First-principles data

When molybdenum triselenide (MoSe₃) [Pnma] is calculated with HSE06, the calculated band gap is 0.53 eV.